DFT results

crystal, case, method, remark, shortest bond length Ge-Ge [Å], longest bond length Ge-Ge [Å], bond length Ge-Si (to the adsorbate) [Å]
clean Ge(100)-p(2×2) surface with asymmetric dimers, "surface Ge atom (bonded to 3 Ge, and to Si of the adsorbate; 0.4 Å below the adsorbate-free surface's top heavy atom) beside reacted SiH3Cl (split into SiH3 (on Ge) and Cl (on Ge)), adsorption density 0.78 nm⁻²", r2SCAN+rVV10, other products may be lower, 2.46, 2.51, 2.37